Computed values

* Na<sub>2</sub>Zn<sub>2</sub>GeSn in P-6m2: AM05 density of states N(E) averaged over approximately E<sub>F</sub> ± 0.2 eV 0.327 states/eV per atom